Simulation summary

## interstitial O2 in a-InGaZnO with In:Ga:Zn = 1:3:2, void-adjacent site where it sits as triplet O2 in charge state 0, neither O bonded to a metal
DFT (r2SCAN) results
remark: a learned potential made the glass; not checked against measurements, and a related check on crystals missed; one site in one model
effective Hubbard correlation energy U of the defect: 0.01 eV

## free-standing (112) slab of tetragonal (P42/nmc) HfO2 with 8 cation layers, planes indexed using lattice constants 3.6, 3.6, 5.2 Å, after adsorption of 5 H2O on each face of the 36 Å² cell
r2SCAN+rVV10 results
remark: not checked against measurements; the film left that phase as it relaxed, and what it became depends on the search
excess stress per surface in the direction of the 5.04 Å cell edge (positive values tensile): -1.15 N/m
half the slab's total excess 2D stress perpendicular to the 5.04 Å lattice vector (tensile positive): -2.69 N/m
per-face excess shear stress magnitude along the 5.04 Å cell vector: 0.02 N/m

## reaction HiPr-amd* → iPr-amd* + H* on Co/Si-terminated CoSi(100), HiPr-amd: N,N'-diisopropylacetamidine, iPr-amd: N,N'-diisopropylacetamidinate
RPBE//rev-vdW-DF2 results
remark: not checked against measurements
ΔE_r (each adsorbed species calculated separately): -0.57 eV

## ring opening of adsorbed cyclo[CCCH(O)CHCHCH] to CCHCHCHCH(C)O* on Ru(10-11)
rev-vdW-DF2 results
remark: this method missed its lab check
activation energy from the adsorbed reactant: 1.00 eV

## amorphous InGaZnO4 quenched at 3 K/ps, O atom (bonded to 1 Ga and 2 Zn; 3.01 Å from the defect) at interstitial H (charge -1; as H on metal; nearest metals Ga at 1.6 Å, In at 2.1 Å, Zn at 2.6 Å, Zn at 3.2 Å and Zn at 3.3 Å)
LAK on r2SCAN geometries results
remark: such values missed their lab check; a learned potential made the glass; usually not the lowest form at this charge; includes a lasting rearrangement of the glass
NQCC C_Q for ¹⁷O: 4.82 MHz

## SiMe3(OMe) adsorbed on bare TiN(100), not dissociated, surface concentration 0.86E14 cm-2
vdW-DF2 results
remark: the same calculation in r2SCAN+rVV10 missed its lab check
adsorption energy, defined as E(adsorbate/surface) − E(surface) − E(free adsorbate): -0.71 eV

## dual cation-doped m-HfO2 (P21/c) with Al on 6.25% and Y on 6.25% of cation sites and charge-compensating vacancies on 3.12% of O sites, 0 GPa, Hf28Al2Y2O62 quasirandom supercell, single configuration
DFT (LDA) results
remark: not checked against measurements
direction-averaged optical permittivity: 4.79

## β-Si3N4 (P63/m), C on Si's site next to P on Si's site, charge +1, atom: N with 1 P at 1.55 Å and 1 Si at 1.67 Å, 1.5 Å from the defect
PBEsol ΔSCF on r2SCAN geometries results
remark: such values missed their lab check
ΔE_B(N 1s) relative to the same site in the perfect lattice: -0.65 eV
N 1s BE shift referenced to the mean over N sites in the pristine host: -0.94 eV

## polar Pca2₁ phase of HfO2 with 25 cat.% Ti, zero stress, single Hf24Ti8O64 SQS, homogeneous polarization switching via Pbcm, O ions crossing the cation planes
r2SCAN+rVV10 results
mean anion displacement relative to the cations: 0.700 angstrom
effective charge of an anion over its travel: -2.03 e

## alpha-AlF3 (R-3c), La on Al's site
DD-RSH-CAM results
remark: less sure for a partly filled d or f shell; the host's gap may be too wide
trap level E_t − E_v (+/0): 3.81 eV
trap depth E_c − E_t (+/0): 11.70 eV

## the reaction Mo(C6H6)2* + O* → Mo(C6H6)* + cyclo[CH(O)CHCHCHCHCH]* on Mo(321)
optB88-vdW//rev-vdW-DF2 results
remark: this method puts whole depositions too far uphill
ΔE_r (each adsorbed species calculated separately): 0.40 eV

## amorphous HfO2 on an amorphous InGa3Zn2O8 substrate, model's 2 Hf atoms bonded to eight O in the amorphous HfO2 in a stack
PBEsol on HSE06 geometries results
remark: atoms' shifts narrowly missed their lab check; one small model of the interface; the frozen core made Hf's shifts 21% too large in test molecules
average initial-state binding-energy shift ΔE_B of the Hf 4f level from its mean in the interior of the amorphous HfO2: 0.00 eV
minimum initial-state ΔBE(Hf 4f) vs. mean line in the a-HfO2 interior: -0.17 eV
maximum initial-state Hf 4f XPS chemical shift, measured from the mean peak position inside the amorphous HfO2: 0.16 eV